Simulation summary

compound	symmetry	functional	remark	result
Bi5MnLa3	P63/mcm	r2SCAN+rVV10	metallic, and in good metals electrons carry most of the heat	Pugh ratio (K/G) 2.84; longitudinal sound velocity vL 2.96 km/s; speed of sound (transverse waves) 1.45 km/s; mean sound velocity vm 1.63 km/s; characteristic Debye temperature Θ 156 K; amorphous limit of the lattice thermal conductivity 0.34 W/(m K)
InSnBr3	R-3	r2SCAN + SOC	-	spin-orbit-induced spin splitting in the valence band 0.00 meV; VB spin-splitting coefficient α 0.00 eV Å; energy separation of the spin-split conduction bands 0.00 meV; CB spin-splitting coefficient α 0.00 eV Å
Ir2Ti2Ca	I4/mmm	DFT-r2SCAN	-	magnitude of CQ(Ti) 20.9 MHz; highest Ti NQR frequency 4.48 MHz
C22H14BrN3	Cc	r2SCAN+rVV10	-	electron effective mass at 19° from [101] 17 m0
NpAcN2F	P4/nmm	DFT-HSE06	-	theoretical E_gap 0.0 eV
HoP3O9	Cc	r2SCAN shifted to the HSE06 gap	4f levels left out	lowest photon energy with direct absorption coefficient α_dir ≥ 1 μm⁻¹ 8.65 eV; theoretical absorption edge offset above Eg 1.01 eV; lowest photon energy with direct absorption coefficient α_dir ≥ 10 μm⁻¹ 8.94 eV; optical absorption coefficient for vertical transitions at a wavelength of 589 nm 0.00 per μm; maximum theoretical PV efficiency for a 0.5-micrometer-thick absorber (direct absorption only) 0.0 %
ScCu2Te3	P21/m	r2SCAN+rVV10	-	imaginary part of the interband dielectric function at 3 eV 10; imaginary part of the interband dielectric function at 5 eV 7.3
Pu3PaK4Te8	R-3m	r2SCAN+rVV10	-	cell volume per atom 37 Å^3/atom